[RPBE//rev-vdW-DF2] reaction Mo((CH3)3CN)2(N(CH3)2)2* → Mo((CH3)3CN)2(CH3NCH2)(N(CH3)2)* + H* on Mo(110) precovered with 3.4 N(CH3)2 per nm², A = 1.75 nm² (remark: the layer rearranges into a higher form than its reference, and a lower one may exist): TS energy vs. gas-phase reactant = 6.66 eV
[HSE06 on r²SCAN+rVV10 geometries] h-BN-like Al₀.₆₇Sc₀.₃₃N with 6.25% Ge and 2.08% compensating vacancies on the cation sublattice, constrained to be planar, zero stress, one Al₂₈Sc₁₆Ge₃N₄₈ special quasirandom structure (SQS) (remark: not checked against measurements): energy above the wurtzite phase = 100.2 meV per formula unit
[HSE06 on r²SCAN+rVV10 geometries] indium- and tungsten-doped TiO₂ anatase (2 In and 1 W in place of titanium in 8 formula units), fully optimized lattice, most stable atomic arrangement found (remark: the same calculation in r2SCAN+rVV10 missed its lab check; these methods wrongly put other TiO2 phases below rutile): ΔE_tot w.r.t. the rutile-type phase = -23.8 meV per formula unit
[r²SCAN+rVV10//rev-vdW-DF2] C₂H₆/ε-TaN(101̄1) (N-terminated surface) (remark: the same calculation in rev-vdW-DF2 missed its lab check on binding energies): ΔG_ads (harmonic approximation, 200 °C, 10 Pa) = 0.40 eV, ΔG_ads (harmonic approximation, 300 °C, 10 Pa) = 0.62 eV, ΔG_ads (harmonic approximation, 400 °C, 10 Pa) = 0.83 eV